First-principles data

Task: estimate the DFT-LDA result for GaAl4P2N3 (space group C2, no. 5) (remark: doubtful: it includes the strain energy of another functional's geometry).
Answer: energy of mixing from GaAl4P5 and GaAl4N5 in the I-4 structure 160.1 meV/atom

Task: estimate the DFT-LDA result for GaAl4PN4 (space group P1) (remark: doubtful: it includes the strain energy of another functional's geometry).
Answer: energy of mixing from GaAl4P5 and GaAl4N5 in the I-4 structure 131.5 meV/atom